Computed values

When a Ga atom (bonded to 4 O at 1.84 to 1.88 Å) in amorphous In-Ga-Zn-O (In:Ga:Zn = 1:1:2) (defect-free, quenched sample 4) is calculated with LAK on r2SCAN geometries (remark: such values missed their lab check; a learned potential made the glass), the NQCC C_Q for Ga-71 is -10.7 MHz. We ran HSE06-D3(BJ)//r2SCAN+rVV10 on the reaction O-H* + Ge2H6 → O-GeH3* + GeH4 on amorphous SiO2 with 4.1 OH per nm² (1.45 nm² cell) (remark: not checked against measurements; one patch of a glass that a learned potential made; the slab has a lower form) and found that its energy of the adsorbed products relative to the separated reactants is -0.52 eV, its energy of the separated products relative to the separated reactants is -0.09 eV and its energy of desorption of the volatile product is 0.42 eV. We ran r2SCAN+rVV10 on the etch step *MoF3 + *F → MoF4(g) (the Mo is an adatom, and takes F from the terrace) on Mo(110) bearing 8.0 terrace F per nm² (1.12 nm² cell) and found that its Mo-F separation at the saddle point (bond formed in the reaction) is 2.46 Å, its length of the shortest of 3 scissile Mo-F bonds in the transition-state geometry is 2.11 Å, its Mo–F separation at the saddle point (longest of 3 bonds broken in the reaction) is 3.00 Å and its lower bound on ν‡, the imaginary frequency at the saddle point is 187 1/cm. We ran r2SCAN+rVV10//rev-vdW-DF2 on CH2NH2* → CH2* + NH2* on W(110) (remark: not checked against measurements) and found that its ΔrE for separately adsorbed species is -1.18 eV. We ran RPBE on a single Ir adatom on Ir(111) with Bi in a quarter of its top layer (remark: not checked against measurements; the adatom is metastable, as it's lower once it enters or rearranges the surface; it may sink or react before it hops; the added element's arrangement is assumed) and found that its surface exchange barrier is 0.199 eV. We ran transition-state theory on HSE06-D3(BJ)//r2SCAN+rVV10 on WCl5 adsorbed on a full inhibitor layer of acetylacetone (enol) (bound by Hacac + NH2* → C5H7O2* + NH3; 3.4 per nm²), less one molecule per cell, on amorphous Si3N4, surface groups: 4.3 NH2/nm² + 4.3 NH/nm² (1.16 nm² cell) (remark: not checked against measurements; one patch of a glass that a learned potential made; the slab has a lower form; with estimated vibrations) and found that its molecular desorption activation energy from the local Arrhenius slope at 400 °C is 1.65 eV, its log10 of the rate coefficient for molecular desorption in s⁻¹ at 250 °C is 3.1, its log10 of the rate coefficient for molecular desorption in s⁻¹ at 400 °C is 6.6 and its log10 of the rate coefficient for molecular desorption in s⁻¹ at 550 °C is 8.9. When Sn on Si's site next to interstitial H in diamond cubic Si [Fd-3m] (charge -1, C3v symmetry, local vibrational mode: the highest of 2, mainly a stretch of Si-H) is calculated with r2SCAN, the KE(defect H)/KE(mode) is 0.98 and the angle between ⟨111⟩ and the displacement of the defect H atom is 0 degrees. When Pt on the Ga site (Pt_{Ga}) in indium gallium zinc oxide [P2/m] (Ga and Zn ordered in rows, charge -1) is calculated with r2SCAN (remark: such values missed their lab check, which had only other elements), the ΔEB(Zn 2p) relative to the perfect crystal (initial state, mean of 2 atoms 2.9 Å from the defect centre) is -0.41 eV, the ΔEB(Zn 2p) relative to the perfect crystal (initial state, mean of 2 atoms 3.0 Å from the defect centre) is -0.38 eV, the Ga 2p binding energy shift relative to defect-free bulk in the initial-state approximation (single atom 3.2 Å from the defect centre) is -0.50 eV, the ΔEB(Ga 2p) relative to the perfect crystal (initial state, mean of 2 atoms 3.5 Å from the defect centre) is -0.46 eV, the ΔEB(In 3d) relative to the perfect crystal (initial state, mean of 2 atoms 3.6 Å from the defect centre) is -0.28 eV and the ΔEB(Zn 2p) relative to the perfect crystal (initial state, mean of 2 atoms 3.7 Å from the defect centre) is -0.55 eV.